orthorhombic In2Ag10Ca in Fmmm, orthorhombic
functional: DFT (r2SCAN)
mean Ca Bader volume: 15.4 Å³
mean Ag Bader volume: 20.2 Å³
mean In Bader volume: 19.8 Å³

monoclinic UInCl4 in C2/c, monoclinic
functional: r2SCAN+U
mean In Bader volume: 36.3 Å³
mean U Bader volume: 22.0 Å³
mean Cl Bader volume: 34.2 Å³

monoclinic AuTl2AsS4 in P21/m, monoclinic
functional: r2SCAN+rVV10
mean Tl Bader volume: 29.1 Å³
mean Au Bader volume: 24.9 Å³
mean As Bader volume: 14.0 Å³
mean S Bader volume: 26.3 Å³

monoclinic WNiCa2O6 in C2/m, monoclinic
functional: r2SCAN+U
mean Ca Bader volume: 11.7 Å³
mean Ni Bader volume: 8.5 Å³
mean W Bader volume: 8.3 Å³
mean O Bader volume: 12.6 Å³